Calculated properties

[r2SCAN+U] LiCrSiO4 (No. 74): ΔH_f = -2.67 eV atom⁻¹